{"compound": "Cs3Au2I", "space_group": "Immm", "system": "-2% uniaxial strain along [001]", "method": "PET-OMat-S (machine-learned potential)", "volume [Å³/atom]": 54.4}